ZnEt2 adsorbed on amorphous InGaZnO4 with 6.9 OH per nm² (0.43 intact molecules per nm²) was studied in r2SCAN+rVV10 (remark: one small patch, and a learned potential made the glass; the surface is metastable, as it has a lower form), where its adsorbate net charge from Bader analysis equals -0.02 e and its change in vacuum level on adsorption equals 0.00 eV.

Al at the coincidence interface of Ir(111) with Ti-terminated TiN(111) (one solute atom per 1.02 nm², matched at 16:13 surface cells, rotated by 13.9°, TiN strained by 0.8% and 0.8%) was studied in r²SCAN (remark: this method missed its lab check; an idealized interface, with no sites tried inside the TiN; the conductor would break within itself first), where its effect of solute on work of separation, per solute atom, Rice-Wang (positive = cohesion-enhancing, negative = embrittling), TiN-side fracture surface carrying the solute equals 1.73 eV and its ΔW_sep/A, solute on the TiN fracture surface equals 0.27 J m-2.

Within r²SCAN, silica (P3121) (low-quartz structure, stretched by the same strain along both in-plane axes of (11-20), thickness free to change) is found to have a mean in-plane true stress σ∥ (biaxial ε = 0.8%) of 0.86 GPa, a mean in-plane true stress σ∥ (biaxial ε = 2%) of 2.10 GPa, a mean in-plane true stress σ∥ (biaxial ε = 4%) of 4.22 GPa, a mean in-plane true stress σ∥ (biaxial ε = 4.5%) of 4.76 GPa, a mean in-plane true stress σ∥ (biaxial ε = 5%) of 5.32 GPa and a mean in-plane true stress σ∥ (biaxial ε = 6%) of 7.27 GPa.

The reaction O-H* + BCl3 → O-BCl2* + HCl on amorphous HfO2 with 6.7 OH per nm² (1.19 nm² cell) was studied in rev-vdW-DF2//r2SCAN+rVV10 (remark: r2SCAN+rVV10 missed its lab check on barriers; one patch of a glass that a learned potential made; the products lie above the transition state; the saddle covers only an earlier part of the step), where its transition-state energy referenced to the reactants at infinite separation equals -1.66 eV.

a single Ag-for-Nb substitution 1.2 Å under the terminating Si plane of NbSi2(10-12) was studied in RPBE on rescaled rev-vdW-DF2 geometries (remark: the same calculation in rev-vdW-DF2 missed its lab check on pure metals), where its energy to replace one niobium atom with silver using the elemental solids as reservoirs equals 1.96 eV and its E_seg (vs. equivalent site 4.1 Å deep, negative when this site is preferred) equals -1.60 eV.

Within transition-state theory on HSE06-D3(BJ)//r2SCAN+rVV10, the etch step (*O)(*Si)(*SiH)SiF + HF(g) → (*O)(*Si)SiF2 + *SiH2 (HF breaking the Si-Si dimer bond; O inserted in one of its back bonds) on dimer-reconstructed Si(100)-(2×1) surface with each dimer atom capped by one H (surface area of 1.18 nm² per cell) (remark: r2SCAN+rVV10 missed its lab check on barriers) is found to have a log10 of the rate in s⁻¹ at which a free site reacts over the barrier with the gas at 1 Torr, 25 °C of -17.5, a log10 of the rate in s⁻¹ at which a free site reacts over the barrier with the gas at 1 Torr, 250 °C of -8.6, a log10 of the rate in s⁻¹ at which a free site reacts over the barrier with the gas at 1 Torr, 600 °C of -3.8, a log10 of the kinetic constant in s⁻¹ for the adsorbed molecule passing over the barrier at 25 °C of -12.7, a log10 of the kinetic constant in s⁻¹ for the adsorbed molecule passing over the barrier at 250 °C of -2.0 and a log10 of the kinetic constant in s⁻¹ for the adsorbed molecule passing over the barrier at 600 °C of 3.7.

a shorted capacitor of wurtzite Al0.67Sc0.33N (0001) between Ru-ended RuAl(001) electrodes (8 cation planes thick, ordered alloy with zigzag chains of the rarer cation, CsCl-type RuAl strained to fit the film, abrupt single-domain model) was studied in PBEsol on r2SCAN+rVV10 geometries (remark: not checked against measurements; the electrode is strained by up to 5.5%), where its internal electric field along the film normal (positive along the polarization) equals -3.3 MV/cm.

Within r2SCAN on r2SCAN+rVV10 geometries, a surface Ni atom (bonded to 4 Si, and to Cl of the adsorbate; 0.2 Å above the adsorbate-free surface's top heavy atom) beside intact adsorbed TiCl4 on clean (010)-oriented NiSi surface (Pnma convention, b shorter than a and c) (adsorbed at an areal density of 0.89/nm²) (remark: the thin slab distorts; the surface is metastable, as it has a lower form; may be in another magnetic state; at best metastable, as a reacted form is lower) is found to have a ground-state partial charge on Ni from Bader analysis of -0.34 e and a net Bader charge of the core-ionized nickel atom, core-hole charge included of 0.03 e.

Within ωB97M-V//ωB97X-D3(BJ), the gas-phase dissociation Ir(hfac)(C2H4)⁺ → Ir(hfac) + C2H4⁺ (hfac: hexafluoroacetylacetonato) (remark: not checked against measurements) is found to have a fragmentation energy at 0 K of 5.04 eV.

the reaction MoHO2I* + H* → MoO2I* + H2* on the Mo(110) surface was studied in rev-vdW-DF2 (remark: this method puts whole depositions too far uphill; a bond is so stretched that an adsorbate may be little more than its pieces), where its energy of reaction with all species adsorbed separately equals 0.75 eV.

individual Hf atom on a free-standing 1H-MoS2 monolayer in which O occupies one S site of the upper S plane was studied in rev-vdW-DF2 on r2SCAN+rVV10 geometries (remark: the same calculation in r2SCAN+rVV10 missed its lab check; a lower state that displaces an atom of the sheet isn't counted), where its binding energy at the global-minimum site with respect to the free atom, positive if bound equals 4.30 eV and its energy relative to an adatom on the pristine sheet at its deepest site equals -1.68 eV.

An O atom (bonded to 1 In, 1 Ga and 2 Zn at 1.85 to 2.21 Å) in non-crystalline In–Ga–Zn oxide with [In]:[Ga]:[Zn] = 2:2:1 (melt-quench model no. 3, without defects) was studied in r2SCAN with semicore states (remark: such values missed their lab check; a learned potential made the glass), where its ¹⁷O quadrupolar coupling constant C_Q equals -2.06 MHz.